compound	symmetry	theory	remark	result
Sr5Sn2Bi	I4/mcm, no. 140	r²SCAN	-	number of electrons in occupied 6p states per Bi atom 4.9; occupied Bi 6p band centre relative to the VBM -2.02 eV
RbAuSeS2	C2/c, no. 15	r²SCAN+rVV10	-	absolute value of eQV_zz/h at the gold nucleus 724 MHz; highest Au NQR frequency 362 MHz
W2RhPt5	Amm2, no. 38	r²SCAN	-	electric field gradient asymmetry η at the rhodium nucleus 0.67
LiNiCl4	P-1, no. 2	r²SCAN+U+rVV10 shifted to the HSE06 gap	-	direct optical absorption coefficient α at λ = 589 nm 28 per μm
NdPt3	Pm-3m, no. 221	r²SCAN	-	Vzz(Pt) -12.6 ×10²¹ V/m²; electric field gradient asymmetry η at the platinum nucleus 0.00
FrF2	I4/mmm, no. 139	r²SCAN shifted to the HSE06 gap	-	Vd 23
Ba8Au4Zn	C2/m	r²SCAN	-	plasma energy 1.65 eV; r.m.s. Fermi speed 2.42 ×10⁵ m/s; bulk resistivity × electron mean free path 47.4 ×10⁻¹⁶ Ω m²; minimum plasma frequency 1.42 eV; maximum Drude plasma frequency 1.78 eV; ρλ along the most favorable axis 41.2 ×10⁻¹⁶ Ω m²
a-N10Ni55W9Zr26	-	r²SCAN	a learned potential made the glass	mean coordination by solid-angle shells 10.977; mean bond length by solid-angle shells 2.681 Å
MgCoFeO4	P4122, no. 91	r²SCAN+U	-	Vzz(Mg) 0.048 ×10²¹ V/m²; electric field gradient asymmetry η at the magnesium nucleus 0.33; absolute value of eQV_zz/h at the magnesium nucleus 0.231 MHz; highest Mg NQR frequency 0.068 MHz; Vzz(Co) 0.41 ×10²¹ V/m²; electric field gradient asymmetry η at the cobalt nucleus 0.71
Cs2Na(CO3)2	R-3m, no. 166	r²SCAN	-	TC 20 K; magnetic transition temperature (MFA) 137 K; Weiss temperature 137 K; magnon bandwidth W 627 meV; magnon stiffness 80 meV Å²; A_exch 0.18 pJ/m
LaCuSi	P63/mmc, no. 194	r²SCAN+SOC	The undoped crystal's own electrons and holes change the coefficient by 10 μV/K or more up to 10²¹ per cm³ at 300 K, up to 10²¹ at 600 K and up to 10²¹ at 900 K, and the second set's often at heavier doping and lower temperature too. Those values, of which some even have their sign reversed, hang on the overlap, and on giving electrons and holes the same relaxation time. r2SCAN can close a real gap. HSE06 gives these bands no gap	Sa (undoped, 300 K) -8 uV/K; Sa (undoped, 600 K) -12 uV/K; Sa (undoped, 900 K) -12 uV/K; thermoelectric power of the undoped crystal parallel to the c axis at 600 K -35 uV/K
Ba2PtIrO6	C2/m, no. 12	r²SCAN	-	number of electrons in occupied 2p states per O atom 5.0; occupied O 2p band centre relative to the VBM -3.70 eV